formula  space group  case  theory  result  measured
wolframite-type InVO4  P2/c  Nb substituting for V, 1 in 4  DFT (r2SCAN)  cell parameter a 4.772 Å; lattice parameter b 5.681 Å; c 4.994 Å; ⟨d_NN⟩ (dopant site, 6-fold coordination) 1.992 Å; relative variation of the volume per atom 2.704 %  -
MoW₇  P4̄m2  Mn atom occupying a W lattice site (site 3 of 3), 7.14% Mn doping  DFT-PBEsol  cell parameter a 5.002 Å; c 4.978 Å; ⟨d_NN⟩ (dopant site, 12-fold coordination) 2.760 Å; relative variation of the volume per atom -2.077 %  -
SSi  Cmc2₁  -  r2SCAN+rVV10  cell parameter a 3.313 Å; lattice parameter b 13.56 Å; c 3.931 Å; density ρ 2.262 g cm⁻³; nearest-neighbor distance averaged over all atoms 2.152 Å; average distance from S to its 2 nearest neighbors 2.152 Å  SSi (phase not stated): density 1.85 g/cm³
FeGe₂Hf₆  P31m  -  DFT (r2SCAN)  cell parameter a 7.522 Å; c 3.461 Å  -